ordered K0.25Na0.75Ni2CoO4 [Cmmm] by r2SCAN+U+rVV10 => density 5.96 g/cm³, energy above competing phases 43 meV/atom